First-principles data

We ran rev-vdW-DF2 with HSE06 band edges on substitutional Cd on the In site (Cd_In) in AlInP2 (P-4m2) (Δμ_i = 0 for all elements, relative to the elemental phases) (remark: not checked against measurements) and found that its formation energy with Fermi level in mid gap is 0.43 eV and its most stable charge with Fermi level in mid gap is -1 e.
When a freestanding 2.9-nm-thick (100)-oriented thin film of TaC (Fm-3m) (13 atomic layers thick, [011] transport direction, T = 300 K) is calculated with PBEsol + non-self-consistent spin-orbit coupling on rescaled r2SCAN geometries (remark: not checked against measurements), the ballistic conductance per width is 37.4 G₀/nm, the ballistic conductance per cross-sectional area is 1.00 ×10¹⁵ S/m², the ratio to the bulk's ballistic conductance per area is 0.930 and the ratio to the bulk's conductivity (at the same constant relaxation time) is 0.848.
We ran LAK on r2SCAN geometries on an O atom (bonded to 2 In and 1 Ga at 1.87 to 2.14 Å) (the higher in coupling of 2 such) in amorphous oxide of In and Ga in the atomic ratio 2:1 (melt-quench model no. 8, without defects) (remark: such values missed their lab check; a learned potential made the glass) and found that its quadrupole coupling C_Q of ¹⁷O is 3.65 MHz.
We ran transition-state theory on r2SCAN+rVV10 on an isolated Mn atom adsorbed at the B-type ledge of Au(111) (triangular microfacet geometry) (remark: this method missed its lab check on barriers; the adatom is metastable, as it's lower once it enters or rearranges the surface) and found that its rate per path of descending the step by a hop (25 °C) is 4e+06 s⁻¹, its rate per path of descending the step by a hop (100 °C) is 5.8e+07 s⁻¹, its rate per path of descending the step by a hop (250 °C) is 1.2e+09 s⁻¹ and its rate per path of descending the step by a hop (400 °C) is 6.7e+09 s⁻¹.
We ran harmonic transition-state theory on rev-vdW-DF2 on the reaction (CH3)2NNH2* → N(CH3)2* + NH2* on Ru(0001) precovered with 2.0 CH2CHCHCH2 per nm² (1.02 nm² cell) (remark: this method missed its lab check on clean surfaces' barriers; any barrier to entering the layer is left out; may be too fast, as any rise to the separated fragments isn't counted) and found that its log10 of the reaction probability per collision from the gas (300 °C, if the layer doesn't block it) is 0.0.
When vanadium (V, which isn't a vacancy) on Al's site in alpha-Al2O3 (R-3c) (charge +1, spin 1/2, about C1 symmetry, nucleus: V with 6 O at 1.80 to 2.00 Å, part of the defect and with the most spin) is calculated with r2SCAN on HSE06 geometries (remark: not checked against measurements), the quadrupole coupling eQVzz/h of ⁵¹V is -8.27 MHz.
We ran DFT (r2SCAN) on WC (P-6m2) (structure type WC, shear plane (11-20), shear direction [0001], other σ_ij = 0) and found that its strain energy (at 21% shear strain) is 370.1 meV/atom, its strain energy (at 24.5% shear strain) is 466.3 meV/atom and its strain energy (at 28% shear strain) is 558.1 meV/atom.
We ran r2SCAN with HSE06 band edges on substitutional vanadium on the Ta site in ferroelectric TaLiO3 (remark: this method missed its lab check on levels) and found that its zero phonon line (hole capture at charge -1) is 3.32 eV, its relaxation energy (hole capture at charge -1) is 1.07 eV, its mean phonon energy (hole capture at charge -1) is 76 meV, its lower bound on the Huang Rhys factor (hole capture at charge -1) is 14.0, its classical barrier to nonradiative capture (hole capture at charge -1) is 1.18 eV and its emission width at 300 K (hole capture at charge -1) is 0.71 eV.
We ran r2SCAN+rVV10 on the removal of one surface atom as CoO(g) on CoSi2(111) (Si/Co/Si trilayer termination) + 0.9 O/nm² (adsorbed on the bare surface) (1.10 nm² surface cell) (remark: not checked against measurements; an upper bound) and found that its removal energy (at the easiest site found, with any ligands taken from the surface) is 7.12 eV.
When diffusion of interstitial Ag in IrSi (Pnma) (lattice constants ordered as b < a < c) is calculated with optB86b-vdW on r2SCAN geometries (remark: not checked against measurements), the migration barrier (along [010]) is 1.41 eV, the migration barrier (in all three dimensions) is 2.18 eV, the solution energy at the highest saddle (against bulk Ag) is 4.10 eV, the energy of the true interstitial above the lowest form, where it takes a host atom's site is 1.19 eV and the migration barrier as a true interstitial, never resting on a host atom's site is 2.05 eV.
We ran DFT (r2SCAN) on Ru replacing Ni at a (111) twin boundary in NiSi (MnP-type) (segregant areal density 2.63 nm^-2) and found that its shortest Ru-Si distance is 2.39 Å, its shortest Ru-Ni distance is 2.73 Å, its Bader charge of the Ru solute is -0.76 e and its expansion normal to the boundary, relative to the clean one is 0.01 Å.
We ran DFT (r2SCAN) on the recoil ejection of HfCl2 from the surface of hydroxylated monoclinic HfO2(-111), with 2.3 terminal OH and 2.3 bridging OH per nm², then modified (OH replaced by Cl: 3.1 per nm²) (kick along the outward normal to the group HfCl2 as a whole with ligands that it shared with its neighbours, which has 5 Hf-O and 3 Cl-Hf bonds to the surface and whose Hf lies 1.83 Å below the highest atom, 1.31 nm² cell at 0 K) and found that its mean Bader charge of the O bonded to it (before the kick) is -1.30 e.